DFT results

Task: estimate the hybrid DFT (HSE06) result for gallium interstitial close to the amorphous HfO2/amorphous In3GaZn2O8 interface (3.5 Å into the amorphous HfO2 from interface 1, bonded to 5 O at charge +3, bonded to 1 Hf + 3 O at charge +1) (remark: one site in one model; shallow levels aren't counted).
Answer: stable charge state across the a-In3GaZn2O8 band gap 3 e